Relaxed structures from a DFT study of these cases:
- rutile TiO2 with 1 Be for Ti and 1 W for Ti in 16 formula units; lowest arrangement found, stress-free
- anatase TiO2 with 1 Be for Ti and 1 W for Ti in 16 formula units; lowest arrangement found, stress-free
- α-PbO2-type TiO2 with 1 Be for Ti and 1 W for Ti in 16 formula units; lowest arrangement found, stress-free

They can include metastable forms, forms that only their symmetry keeps from distorting, and reference structures, such as a clean host or a free molecule. Many lattices were held, and may come from another functional. Learned potentials proposed many of the starting structures, and made any amorphous part.

A crystal, started in the rutile structure (1 Be, 32 O, 14 Ti and 1 W atoms), relaxed in PBEsol with the lattice free:
48
Lattice="4.5813 4.6377 5.867 4.5905 4.6344 -5.8716 -4.5957 4.6489 -5.8644" pbc="T T T"
O 0.923 8.41 -10.248
O -1.363 7.81 -8.792
Ti -0.001 9.203 -8.812
O 1.388 10.653 -8.753
Ti -2.195 6.882 -7.284
Ti 2.288 6.937 -7.264
O 0.884 8.365 -7.311
O -3.208 6.047 -5.862
O 1.343 6.039 -5.854
O 3.142 7.745 -5.87
O -1.401 7.825 -5.854
Ti -0.002 9.287 -5.854
O 3.381 12.273 -5.884
Ti -0.022 4.672 -5.84
Be 4.276 10.807 -5.841
O 3.679 10.238 -4.45
O 0.936 3.743 -4.377
O 3.655 5.481 -4.403
Ti 2.347 7.003 -4.445
O 0.881 8.365 -4.404
O -0.891 5.466 -4.338
O 5.552 8.287 -4.228
Ti 4.549 9.311 -3.129
O 5.951 10.699 -2.953
O -1.383 3.249 -2.917
O 1.336 6.022 -2.905
O -1.368 7.805 -2.906
O 3.177 7.855 -2.931
Ti -0.027 9.171 -2.896
O 1.393 10.641 -2.941
W 0.005 4.657 -2.745
O 0.988 3.623 -1.68
O 3.642 5.511 -1.453
Ti 6.714 7.029 -1.48
O 0.924 8.407 -1.471
O 3.677 10.131 -1.467
O -0.877 5.557 -1.408
Ti 2.387 6.973 -1.42
O 5.521 8.39 -1.429
Ti 0.014 0.018 0.013
O 5.931 6.056 0.008
O 1.287 6.229 0.006
O 3.239 7.823 0.013
Ti 2.202 2.368 1.486
O 3.644 5.511 1.47
Ti 2.286 6.875 1.491
Ti 6.772 6.919 1.551
O 3.647 5.482 4.413

A crystal, started in the rutile structure (1 Be, 32 O, 14 Ti and 1 W atoms), relaxed in r2SCAN+rVV10 with the lattice free:
48
Lattice="4.5701 4.6288 5.8856 4.5793 4.6236 -5.8886 -4.5859 4.6394 -5.8815" pbc="T T T"
O 0.925 8.389 -10.276
O -1.36 7.791 -8.816
Ti -0.003 9.187 -8.837
O 1.375 10.635 -8.78
Ti -2.189 6.858 -7.312
Ti 2.287 6.926 -7.287
O 0.886 8.349 -7.333
O -3.205 6.034 -5.878
O 1.339 6.03 -5.872
O 3.144 7.731 -5.888
O -1.393 7.805 -5.872
Ti -0.011 9.264 -5.874
Be 4.269 10.757 -5.85
O 3.368 12.246 -5.896
Ti -0.022 4.666 -5.846
Ti 2.346 6.994 -4.463
O 3.663 10.211 -4.462
O 0.934 3.738 -4.385
O 3.642 5.464 -4.416
O 0.883 8.35 -4.415
O -0.894 5.458 -4.347
O 5.544 8.278 -4.256
Ti 4.549 9.286 -3.139
O 5.936 10.68 -2.959
O -1.372 3.242 -2.923
O 1.326 6.013 -2.912
O -1.364 7.789 -2.913
O 3.178 7.834 -2.94
Ti -0.028 9.157 -2.91
O 1.382 10.625 -2.945
W 0.005 4.649 -2.738
O 0.983 3.63 -1.67
O 3.628 5.496 -1.457
Ti 6.696 7.015 -1.484
O 0.925 8.387 -1.475
O 3.664 10.109 -1.468
O -0.885 5.544 -1.408
Ti 2.374 6.966 -1.426
O 5.509 8.377 -1.435
Ti 0.011 0.016 0.011
O 5.909 6.049 0.01
O 1.282 6.204 0.01
O 3.23 7.806 0.013
Ti 2.201 2.362 1.486
O 3.633 5.497 1.477
Ti 2.272 6.866 1.491
Ti 6.756 6.905 1.551
O 3.635 5.467 4.428

A crystal, started in the rutile structure (1 Be, 32 O, 14 Ti and 1 W atoms), relaxed in LDA with the lattice free:
48
Lattice="4.5366 4.5975 5.8255 4.5447 4.5939 -5.8289 -4.5503 4.6077 -5.8226" pbc="T T T"
O 0.919 8.33 -10.175
O -1.347 7.739 -8.73
Ti -0.009 9.13 -8.744
O 1.371 10.555 -8.691
O 0.882 8.291 -7.256
Ti -2.185 6.822 -7.238
Ti 2.265 6.882 -7.212
Ti -0.019 4.628 -5.811
O -3.18 5.992 -5.819
O 1.33 5.991 -5.805
O 3.128 7.684 -5.831
O -1.379 7.755 -5.811
Ti -0.011 9.2 -5.812
Be 4.229 10.696 -5.799
O 3.35 12.165 -5.836
O 3.615 5.433 -4.368
Ti 2.33 6.951 -4.413
O 0.882 8.294 -4.371
O 3.634 10.143 -4.419
O 0.93 3.717 -4.339
O -0.892 5.425 -4.308
O 5.506 8.215 -4.2
Ti 4.513 9.225 -3.099
O -1.367 3.218 -2.898
O 1.325 5.982 -2.883
O -1.346 7.732 -2.883
O 3.157 7.789 -2.904
Ti -0.029 9.104 -2.881
O 1.373 10.549 -2.914
O 5.887 10.606 -2.924
W 0.002 4.616 -2.733
O 0.983 3.595 -1.658
Ti 6.657 6.958 -1.473
O 0.923 8.33 -1.455
O 3.636 10.04 -1.456
O -0.882 5.512 -1.394
O 3.602 5.458 -1.445
Ti 2.35 6.919 -1.413
O 5.47 8.323 -1.423
Ti 0.012 0.012 0.012
O 5.864 6.01 0.008
O 1.269 6.165 0.004
O 3.214 7.75 0.021
Ti 2.193 2.337 1.469
O 3.605 5.458 1.466
Ti 2.251 6.824 1.476
Ti 6.712 6.854 1.531
O 3.607 5.432 4.382

A crystal, started in the columbite structure (1 Be, 32 O, 14 Ti and 1 W atoms), loosely relaxed in PBEsol with the lattice free:
48
Lattice="4.5223 5.5042 0.0378 4.5624 -5.5375 0.0058 -0.0471 -0.0288 -9.7662" pbc="T T T"
O 3.286 -3.482 -9.365
O 3.266 2.08 -9.36
O 3.465 -0.699 -9.339
O 8.005 -0.744 -9.322
Ti 4.466 0.932 -8.593
Ti 4.596 -4.636 -8.534
Ti 6.827 -1.941 -8.546
Ti 2.179 -1.8 -8.55
O 5.778 -3.514 -7.747
O 0.981 -0.713 -7.718
O 5.541 -0.732 -7.67
O 5.731 2.04 -7.686
O 3.291 -2.12 -6.908
O 3.478 0.582 -6.932
O 7.993 0.591 -6.868
O 3.229 3.371 -6.876
W 4.556 -1.017 -6.055
Ti 6.767 1.729 -6.095
Ti 2.334 1.769 -6.007
Ti 4.385 4.528 -5.918
O 5.631 -2.259 -5.423
O 5.561 0.521 -5.278
O 1.003 0.594 -5.291
O 5.721 3.354 -5.235
O 3.264 -3.46 -4.509
O 3.494 -0.745 -4.498
O 3.365 1.917 -4.54
O 8.003 -0.7 -4.375
Ti 4.547 -4.564 -3.735
Ti 2.168 -1.894 -3.632
Ti 4.53 0.918 -3.54
Be 7.169 -0.876 -2.951
O 5.677 -3.531 -2.775
O 1.048 -0.685 -2.829
O 5.585 -0.634 -2.777
O 5.75 2.088 -2.778
O 7.906 0.482 -2.103
O 3.311 -2.166 -2.037
O 3.476 0.631 -2.012
O 3.26 3.494 -2.002
Ti 2.212 1.911 -1.36
Ti 4.562 -0.999 -1.251
Ti 6.877 1.767 -1.118
Ti 4.57 4.525 -1.15
O 5.773 -2.126 -0.371
O 5.591 0.624 -0.361
O 1.013 0.656 -0.425
O 5.771 3.354 -0.348

A crystal, started in the columbite structure (1 Be, 32 O, 14 Ti and 1 W atoms), loosely relaxed in PBEsol with the lattice free:
48
Lattice="4.539 5.5187 -0.0237 4.5427 -5.5217 -0.015 0.0417 0.0078 -9.7763" pbc="T T T"
O 3.346 -3.388 -9.371
O 3.545 -0.645 -9.388
O 8.103 -0.619 -9.434
O 3.347 2.096 -9.417
Ti 4.544 -4.58 -8.651
Ti 6.783 -1.752 -8.629
Ti 4.653 0.896 -8.549
Ti 2.419 -1.794 -8.409
O 5.704 -0.54 -7.938
O 5.807 2.151 -7.762
O 5.773 -3.354 -7.729
O 1.084 -0.64 -7.722
O 8.105 0.652 -6.986
O 3.429 0.802 -6.998
O 3.35 -2.103 -6.867
O 3.299 3.44 -6.94
Ti 6.839 1.766 -6.197
Ti 4.557 4.569 -6.173
W 2.267 1.852 -6.115
Be 4.179 -1.909 -5.452
O 5.773 -2.147 -5.294
O 1.1 0.677 -5.324
O 5.759 3.455 -5.307
O 5.674 0.768 -5.248
O 3.462 -3.278 -4.61
O 3.323 2.118 -4.556
O 3.54 -0.741 -4.489
O 8.053 -0.615 -4.541
Ti 4.602 0.787 -3.794
Ti 2.192 -1.772 -3.659
Ti 6.835 -1.757 -3.699
Ti 4.506 -4.527 -3.56
O 5.788 -3.403 -2.888
O 1.022 -0.594 -2.854
O 5.6 -0.642 -2.868
O 5.795 2.116 -2.906
O 3.301 -2.077 -2.061
O 3.509 0.66 -2.089
O 8.024 0.705 -2.09
O 3.323 3.429 -2.083
Ti 6.725 1.881 -1.266
Ti 4.488 -0.936 -1.234
Ti 2.355 1.81 -1.22
Ti 4.573 4.549 -1.204
O 5.766 -2.081 -0.459
O 5.545 0.716 -0.473
O 1.031 0.669 -0.416
O 5.789 3.441 -0.428

A crystal, started in the columbite structure (1 Be, 32 O, 14 Ti and 1 W atoms), loosely relaxed in PBEsol with the lattice free:
48
Lattice="4.5445 5.5191 0.0199 4.5533 -5.5265 0.0239 -0.0472 0.0034 -9.7745" pbc="T T T"
O 3.251 -3.503 -9.372
O 3.453 -0.653 -9.356
O 7.877 -0.513 -9.44
O 3.256 2.149 -9.37
Ti 2.29 -1.996 -8.719
Ti 4.627 -4.523 -8.569
Ti 6.679 -1.768 -8.573
Ti 4.508 0.968 -8.593
O 5.758 -3.38 -7.696
O 5.533 -0.663 -7.706
O 0.959 -0.625 -7.712
O 5.731 2.086 -7.709
O 3.235 -2.107 -6.937
O 3.444 0.676 -6.923
O 8.019 0.654 -6.907
O 3.302 3.479 -6.915
Ti 4.39 -0.95 -6.063
Ti 6.791 1.79 -6.104
W 4.521 4.606 -6.099
Ti 2.232 1.776 -6.045
O 5.694 3.459 -5.356
O 5.739 -2.097 -5.279
O 0.947 0.652 -5.3
O 5.54 0.678 -5.3
O 3.248 -3.424 -4.471
O 3.425 -0.683 -4.513
O 8.006 -0.644 -4.495
O 3.229 2.108 -4.501
Ti 6.682 -1.856 -3.647
Ti 4.567 0.992 -3.646
Ti 4.394 -4.553 -3.467
Ti 2.293 -1.9 -3.476
O 5.626 2.233 -3.011
O 0.982 -0.6 -2.864
O 5.576 -0.601 -2.85
O 5.724 -3.382 -2.806
O 3.362 -1.978 -2.062
O 3.249 3.414 -2.062
O 3.5 0.694 -2.016
O 8.005 0.637 -1.934
Ti 4.544 4.515 -1.276
Ti 4.546 -0.873 -1.189
Ti 2.305 1.836 -1.224
Be 7.183 0.812 -0.514
O 5.757 -2.098 -0.361
O 1.058 0.678 -0.395
O 5.607 0.622 -0.334
O 5.665 3.532 -0.273

A crystal, started in the columbite structure (1 Be, 32 O, 14 Ti and 1 W atoms), loosely relaxed in PBEsol with the lattice free:
48
Lattice="4.524 5.4971 0.0398 4.5692 -5.5346 0.0065 -0.0501 -0.0299 -9.7757" pbc="T T T"
O 3.289 2.097 -9.356
O 8.01 -0.65 -9.295
O 3.485 -0.641 -9.33
O 3.415 -3.342 -9.231
Ti 2.288 -2.005 -8.689
Ti 4.541 -4.57 -8.645
Ti 6.734 -1.823 -8.56
Ti 4.606 0.922 -8.65
O 5.807 -3.439 -7.689
O 5.569 -0.684 -7.702
O 5.769 2.05 -7.683
O 1.027 -0.665 -7.647
O 8.051 0.601 -6.859
O 3.495 0.658 -6.902
O 3.321 3.429 -6.866
O 3.251 -2.1 -6.847
Ti 4.45 -0.963 -6.07
Ti 2.246 1.748 -6.133
Ti 6.84 1.753 -6.074
W 4.561 4.551 -6.067
O 1.005 0.623 -5.278
O 5.562 0.659 -5.257
O 5.769 -2.103 -5.245
O 5.688 3.396 -5.239
O 3.305 -3.441 -4.468
O 8.038 -0.683 -4.485
O 3.263 2.119 -4.478
O 3.503 -0.687 -4.434
Ti 4.456 0.953 -3.707
Ti 6.726 -1.873 -3.643
Ti 4.496 -4.569 -3.532
Ti 2.294 -1.94 -3.443
O 5.777 -3.388 -2.811
O 1.021 -0.661 -2.843
O 5.773 1.992 -2.825
O 5.705 -0.545 -2.713
O 3.406 -2.03 -2.063
O 3.48 0.648 -2.034
O 7.996 0.583 -2.029
O 3.289 3.396 -2.032
Be 6.414 0.821 -1.859
Ti 2.35 1.82 -1.194
Ti 4.512 4.545 -1.186
Ti 4.528 -0.957 -1.117
O 5.596 0.639 -0.436
O 1.044 0.697 -0.423
O 5.814 -2.104 -0.349
O 5.704 3.533 -0.265

A crystal, started in the columbite structure (1 Be, 32 O, 14 Ti and 1 W atoms), relaxed in PBEsol with the lattice free:
48
Lattice="4.5395 5.514 0.0356 4.5366 -5.5115 0.024 -0.0643 -0.0104 -9.7758" pbc="T T T"
O 3.224 -3.443 -9.4
O 3.445 -0.721 -9.36
O 3.288 1.935 -9.433
O 7.966 -0.669 -9.27
Ti 2.172 -1.848 -8.582
Ti 4.444 -4.54 -8.533
Ti 4.634 0.813 -8.456
Be 7.153 -0.883 -7.841
O 0.999 -0.694 -7.732
O 5.568 -0.646 -7.673
O 5.73 2.073 -7.691
O 5.632 -3.535 -7.649
O 7.857 0.497 -6.987
O 3.269 -2.162 -6.933
O 3.464 0.622 -6.923
O 3.247 3.473 -6.901
Ti 2.252 1.903 -6.259
Ti 4.453 -0.996 -6.123
Ti 6.785 1.8 -6
Ti 4.583 4.518 -6.044
O 5.711 -2.116 -5.265
O 0.984 0.629 -5.325
O 5.543 0.635 -5.257
O 5.751 3.349 -5.241
O 3.284 -3.458 -4.494
O 3.457 -0.672 -4.481
O 3.271 2.088 -4.499
O 8.007 -0.685 -4.441
Ti 4.577 -4.613 -3.683
Ti 6.734 -1.813 -3.697
Ti 4.474 0.96 -3.704
Ti 2.226 -1.796 -3.606
O 5.777 -3.481 -2.843
O 0.983 -0.693 -2.84
O 5.529 -0.686 -2.836
O 5.731 2.071 -2.818
O 3.26 -2.114 -2.045
O 8.02 0.624 -1.981
O 3.412 0.685 -2.043
O 3.264 3.377 -2.017
Ti 4.508 -0.952 -1.194
Ti 6.787 1.78 -1.229
W 2.275 1.903 -1.077
Ti 4.412 4.561 -1.079
O 5.672 -2.211 -0.544
O 1.055 0.625 -0.432
O 5.565 0.604 -0.401
O 5.731 3.401 -0.358

A crystal, started in the columbite structure (1 Be, 32 O, 14 Ti and 1 W atoms), loosely relaxed in r2SCAN+rVV10 with the lattice free:
48
Lattice="4.5382 5.5141 0.0335 4.5313 -5.5085 0.0253 -0.0635 -0.0074 -9.7791" pbc="T T T"
O 3.224 -3.434 -9.403
O 3.44 -0.709 -9.367
O 3.291 1.956 -9.437
O 7.955 -0.659 -9.276
Ti 2.175 -1.839 -8.583
Ti 4.439 -4.533 -8.526
Ti 4.632 0.818 -8.461
Be 7.135 -0.914 -7.869
O 5.629 -3.516 -7.659
O 1.003 -0.684 -7.732
O 5.568 -0.642 -7.68
O 5.722 2.081 -7.691
O 7.858 0.504 -6.984
O 3.269 -2.162 -6.937
O 3.459 0.621 -6.932
O 3.247 3.47 -6.916
Ti 2.238 1.888 -6.259
Ti 4.453 -0.996 -6.123
Ti 4.569 4.509 -6.054
Ti 6.78 1.799 -6.006
O 5.705 -2.117 -5.265
O 0.99 0.629 -5.324
O 5.54 0.633 -5.257
O 5.744 3.351 -5.243
O 3.284 -3.448 -4.495
O 3.451 -0.663 -4.484
O 3.275 2.1 -4.505
O 7.998 -0.675 -4.445
Ti 4.573 -4.602 -3.679
Ti 6.732 -1.806 -3.696
Ti 4.471 0.968 -3.705
Ti 2.224 -1.792 -3.61
O 5.768 -3.465 -2.839
O 0.987 -0.685 -2.838
O 5.528 -0.675 -2.834
O 5.725 2.079 -2.817
O 3.263 -2.115 -2.049
O 8.013 0.625 -1.984
O 3.405 0.686 -2.042
O 3.265 3.374 -2.019
Ti 4.511 -0.959 -1.196
Ti 6.782 1.781 -1.228
W 2.275 1.897 -1.068
Ti 4.41 4.556 -1.084
O 5.673 -2.212 -0.533
O 1.061 0.625 -0.425
O 5.565 0.602 -0.4
O 5.726 3.398 -0.358

A crystal, started in the columbite structure (1 Be, 32 O, 14 Ti and 1 W atoms), loosely relaxed in LDA with the lattice free:
48
Lattice="4.505 5.4622 0.0348 4.498 -5.4564 0.0249 -0.0644 -0.0089 -9.7006" pbc="T T T"
O 3.27 1.928 -9.351
O 3.197 -3.405 -9.326
O 3.413 -0.7 -9.283
O 7.895 -0.663 -9.2
Ti 4.413 -4.499 -8.463
Ti 2.156 -1.835 -8.511
Ti 4.585 0.808 -8.395
Be 7.092 -0.884 -7.791
O 0.987 -0.678 -7.677
O 5.587 -3.487 -7.594
O 5.525 -0.643 -7.617
O 5.684 2.059 -7.629
O 3.239 -2.145 -6.881
O 7.793 0.491 -6.931
O 3.436 0.61 -6.867
O 3.221 3.436 -6.852
Ti 2.229 1.879 -6.2
Ti 4.425 -0.981 -6.079
Ti 6.731 1.787 -5.962
Ti 4.54 4.477 -6.002
O 0.979 0.625 -5.287
O 5.665 -2.099 -5.223
O 5.499 0.622 -5.221
O 5.704 3.317 -5.201
O 3.255 -3.417 -4.453
O 3.244 2.071 -4.464
O 3.43 -0.663 -4.446
O 7.943 -0.668 -4.406
Ti 4.531 -4.57 -3.65
Ti 6.684 -1.801 -3.668
Ti 4.444 0.943 -3.673
Ti 2.209 -1.785 -3.586
O 5.732 -3.442 -2.815
O 0.974 -0.685 -2.817
O 5.484 -0.674 -2.816
O 5.686 2.054 -2.798
O 3.236 -2.094 -2.027
O 7.959 0.621 -1.966
O 3.391 0.675 -2.024
O 3.242 3.347 -2.01
Ti 4.459 -0.922 -1.189
Ti 6.731 1.777 -1.213
W 2.25 1.898 -1.063
Ti 4.382 4.525 -1.077
O 5.625 -2.174 -0.528
O 1.045 0.614 -0.428
O 5.52 0.601 -0.397
O 5.691 3.365 -0.359
